DFT results

When the reaction InCl3* + NH3(g) → InCl3(NH3)* at a top In atom (originally bonded to 5 O) on bare bixbyite In2O3(111) (1.78 nm² cell) is calculated with ωB97M-V//r2SCAN+rVV10 (remark: not checked against measurements; a state may be metastable; the last uptake includes an O atom's return to its site), the reaction energy of the ligand's uptake is -0.92 eV.
We ran RPBE//r2SCAN+rVV10 on the reaction GeH4(g) + Cl* → GeH3* + HCl(g) (exchange with a surface group; the two bonds swap partners) at a surface Si atom that is rebonded to a step on Cl-terminated Si(001)-(2×1) with rebonded SB steps (4.73 nm² slab cell) (remark: not checked against measurements) and found that its adsorption energy before reaction (negative if bound) is 0.26 eV, its E(separated products) − E(separated reactants) is 0.55 eV, its reaction energy from separated reactants to adsorbed products, before desorption is 1.24 eV and its energy required to desorb the gaseous product is -0.69 eV.
We ran HISS on interstitial O in amorphous In-Ga-Zn-O with an In:Ga:Zn atomic ratio of 5:1:6 (at a site where it rests at charge 0 as a peroxide ion, with O bonded to In at 2.20 Å, In at 2.28 Å, In at 2.55 Å, and O bonded to In at 2.23 Å, In at 2.28 Å, Zn at 2.40 Å) (remark: a learned potential made the glass; not checked against measurements, and a related check on crystals missed; a single hole may be bound too weakly; one site in one model; includes a lasting rearrangement of the glass) and found that its (−/2−) level's depth below the conduction band minimum is 2.11 eV and its (−/2−) level relative to the valence band maximum is 0.99 eV.
When monoclinic (P21/c) Hf₀.₅Zr₀.₅O₂ with Gd on 6.25% and Ti on 3.12% of cation sites and compensating vacancies on 1.56% of O sites (fully relaxed Zr₁₅Hf₁₄Gd₂TiO₆₃ supercell, one special quasi-random structure) is calculated with PBEsol (remark: not checked against measurements), the E − E_Pca2_1 is -48.1 meV per formula unit.
We ran HSE06 on an O atom (bonded to 2 Si at 1.61 to 1.62 Å with an angle of 130°; 4.1 Å into the amorphous SiO2 from the interface) in a stack of SiO₂/4H-SiC(11-20) (remark: one small model of the interface) and found that its ground-state intrinsic atomic orbital charge q_IAO of O is -0.93 e.
We ran HSE06 ΔSCF on r2SCAN+rVV10 geometries on a C atom (bonded to 3 C) of intact adsorbed benzaldehyde on a-Al₂O₃ functionalized with OH at 7.2 groups/nm² (adsorbate coverage of 0.90 per nm²) (remark: not checked against measurements; one small patch, and a learned potential made the glass; the surface is metastable, as it has a lower form; less sure, as electrons probably drifted into a level that the hole pulls down) and found that its core-level C 1s binding-energy shift (relative to C bonded to 3 C in gaseous benzaldehyde) is 0.17 eV.
We ran transition-state theory on r2SCAN+rVV10 (no better than guessing on published processes) on the initial uptake of (1,3-cyclohexadiene)(p-cymene)ruthenium after the inhibitor acetic acid (100 Pa; a full layer wherever it stays) on bare Ru(0001) versus amorphous SiO2 with 4.1 OH per nm² (precursor at 10 Pa) (remark: this method missed its lab check on sticking probabilities; first steps on ideal surfaces, not a film's selectivity; one patch of a glass that a learned potential made; the limits are for a further step that takes 1 s or no time; the slab has a lower form; this approach missed its lab check on selectivity; uptake on Ru(0001) is rough; uptake on SiO2 may be too low) and found that its lower bound on the orders of magnitude by which uptake is faster on Ru(0001) than on SiO₂ at 150 °C is -19.0, its lower bound on the orders of magnitude by which uptake is faster on Ru(0001) than on SiO₂ at 250 °C is -14.9, its upper limit of the log10 uptake-rate ratio Ru(0001)/SiO₂ at 150 °C is -6.1 and its upper limit of the log10 uptake-rate ratio Ru(0001)/SiO₂ at 250 °C is -1.8.
We ran r2SCAN on the Al interstitial in polar orthorhombic ZrO₂ and found that its minimum Al–O interatomic distance in charge state +3 is 1.81 Å, its minimum Al–O interatomic distance in charge state +1 is 1.79 Å, its minimum Al–O interatomic distance in charge state 0 is 1.81 Å and its minimum Al–O interatomic distance in charge state -1 is 1.82 Å.